According to a symmetry test for piezoelectricity, NaInS2 (R-3m) has a largest harvesting figure e31,f²/ε of 0.0 GPa, a hydrostatic piezoelectric coefficient of 0.0 pC/N, a largest piezoelectric shear coefficient of 0.0 pC/N and a largest coupling of a shear thickness vibration of 0.0 %.